Calculated properties

At the r²SCAN+rVV10 level, an inhibitor layer of CF3COOH (bound by CF3COOH → C2OF3* + O* + ½ H2) on pristine Mo(110) (grafting density 0.7 molecules/nm², 1.54 nm² simulation cell) (remark: the first product reacted further) shows a work function of 4.98 eV.

At the rev-vdW-DF2 level, the band of the scissor of NH2 bonded to Al (the lower in wavenumber of 2 such; 6 modes per cell) on AlN(0001) surface with 75% of the surface Al sites terminated by NH2 and 25% by NH3 (1.0 nm² supercell) (remark: not checked against measurements; the slab has an unscreened polarization field) shows an out-of-plane IR intensity per cell of 71 km/mol.